S in Al45Ga3N48 by HSE (32% exact exchange) -> excess energy over the unstrained binary constituents 2 meV per cation
Al44Ga4N48 containing silicon as an impurity by HSE (32% exact exchange) -> excess energy over the unstrained binary constituents 3 meV per cation
Se center in Al31Ga16B1N48 at −1% lattice strain by HSE (32% exact exchange) -> excess energy over the unstrained binary constituents 59 meV per cation
Ge center in Al30Ga18N48 at +1% lattice strain by HSE (32% exact exchange) -> excess energy over the unstrained binary constituents 7 meV per cation
Se center in Al48N48 at +1.5% lattice strain by HSE (32% exact exchange) -> excess energy over the unstrained binary constituents 2 meV per cation
S in Al38Ga10N48 at −1% strain by HSE (32% exact exchange) -> excess energy over the unstrained binary constituents 21 meV per cation
Sn center in Al20Ga28N48 at +1% lattice strain by HSE (32% exact exchange) -> excess energy over the unstrained binary constituents 6 meV per cation
C center in Al30Ga12In6N48 at +1% lattice strain by HSE (32% exact exchange) -> excess energy over the unstrained binary constituents 68 meV per cation
Se center in Al34Ga14N48 at −2% lattice strain by HSE (32% exact exchange) -> excess energy over the unstrained binary constituents 52 meV per cation
Al24Ga21B3N48 containing tin as an impurity by HSE (32% exact exchange) -> excess energy over the unstrained binary constituents 121 meV per cation
C center in Al18Ga28In2N48 at −2% lattice strain by HSE (32% exact exchange) -> excess energy over the unstrained binary constituents 75 meV per cation
Ge center in Al28Ga20N48 at +1% lattice strain by HSE (32% exact exchange) -> excess energy over the unstrained binary constituents 8 meV per cation
Sn center in Al38Ga8In2N48 at −2% lattice strain by HSE (32% exact exchange) -> excess energy over the unstrained binary constituents 72 meV per cation
Sn in Al16Ga30In2N48 at +0.6% strain by HSE (32% exact exchange) -> excess energy over the unstrained binary constituents 23 meV per cation
Se in Al18Ga30N48 at +2% strain by HSE (32% exact exchange) -> excess energy over the unstrained binary constituents 14 meV per cation
C center in Al40Ga8N48 at −1% lattice strain by HSE (32% exact exchange) -> excess energy over the unstrained binary constituents 20 meV per cation